First-principles data

Calculations on amorphous La2O3/SiO2-doped HfO2 (6.4 mol% La2O3 and 6.4 mol% SiO2) with r2SCAN with HSE06's shift (remark: a learned potential made the glass) yield a calculated Eg (Tauc) of 5.55 eV and a n(633 nm) of 2.051.
Calculations on a-SiO2-B2O3-ZrO2 (16.9 mol% ZrO2 and 13 mol% B2O3, balance SiO2) with r2SCAN with HSE06's shift (remark: a learned potential made the glass) yield a calculated Eg (Tauc) of 6.04 eV and a n(633 nm) of 1.566.
With r2SCAN with HSE06's shift, we obtain for amorphous La2O3/SrO-doped HfO2 (7 mol% La2O3 and 5.3 mol% SrO) (remark: a learned potential made the glass) a calculated Eg (Tauc) of 5.41 eV and a n(633 nm) of 2.060.
Calculations on amorphous Al32La26Ba21Zr21 oxide with r2SCAN with HSE06's shift (remark: a learned potential made the glass) yield a calculated Eg (Tauc) of 5.35 eV and a n(633 nm) of 1.908.
With r2SCAN with HSE06's shift, we obtain for amorphous Hf41Al34Ti25 oxide (remark: a learned potential made the glass) a calculated Eg (Tauc) of 4.27 eV and a n(633 nm) of 2.065.
With r2SCAN with HSE06's shift, we obtain for a-Ta2O5-HfO2-TiO2 (21.3 mol% HfO2 and 14.8 mol% TiO2, balance Ta2O5) (remark: a learned potential made the glass) a calculated Eg (Tauc) of 4.62 eV and a n(633 nm) of 2.098.
Calculations on a-Si0.7B0.16Al0.14O0.55N0.86 with r2SCAN with HSE06's shift (remark: a learned potential made the glass) yield a calculated Eg (Tauc) of 5.03 eV and a n(633 nm) of 1.826.
Calculations on a-Al2O3-Ta2O5 (43 mol% Ta2O5, balance Al2O3) with r2SCAN with HSE06's shift (remark: a learned potential made the glass) yield a calculated Eg (Tauc) of 4.90 eV and a n(633 nm) of 1.913.